{"formula": "D022 Pd3In", "xc": "HSE12s", "electronic DOS in a window of about ±0.4 eV centered on the Fermi energy [states/eV per atom]": 0.276}